DFT results

## Ni3Rh4Ir (C2/m)
r2SCAN results
density of states at the Fermi energy: 1.11 per eV per atom

## Fe9Rh7 (Pm-3m)
r2SCAN results
density of states at the Fermi energy: 0.61 per eV per atom

## Pt5Zn6 (Immm)
r2SCAN results
density of states at the Fermi energy: 0.22 per eV per atom

## Y6ZnSe5 (C2/m)
r2SCAN results
density of states at the Fermi energy: 0.32 per eV per atom